Compound, Space group, Case, Method, Defect formation energy [eV]
Ga4PAs2Sb, Amm2, "neutral As-on-P antisite, 32-atom cell, from the pure elements", r2SCAN+D3(BJ), 0.0